First-principles data

α-cristobalite SiO2(101) with 4.9 single silanols per nm², C atom (in C6H13O3V; bonded to H, O and 2 C) of the adsorbed product of the step O-VO(OiPr)2* + H → O-VO(OiPr)(OCMe2)* + H2 (earlier: VO(OiPr)3 binds at O-H and loses OiPr as iPrOH), coverage 0.61 per nm²; r2SCAN ΔSCF on r2SCAN+rVV10 geometries (remark: not checked against measurements; the product may have lower forms); core-level C 1s binding-energy shift (relative to C bonded to H, O and 2 C in gaseous VO(OiPr)3) -0.45 eV; initial-state part of the C 1s shift (relative to C bonded to H, O and 2 C in gaseous VO(OiPr)3) 0.08 eV; final-state (screening) part of the C 1s shift (relative to C bonded to H, O and 2 C in gaseous VO(OiPr)3) -0.53 eV
hydroxylated (001) surface of monoclinic HfO2 with 7.6 bridging OH groups per nm², band of the Hf-Cl stretch of Cl bonded to Hf (one mode per cell) at the reacting site after the step O-H* + O-HfCl3* → (O)2HfCl2* + HCl (earlier: HfCl4 binds at O-H and loses Cl as HCl; one surface proton had also moved), 1.1 nm² cell; r2SCAN+rVV10 (remark: such values missed their lab check in r2SCAN+rVV10; the product may have lower forms; less sure, as it couples to atoms that were held); harmonic frequency 369 cm^-1; ω_harm (D in place of H) 366 cm^-1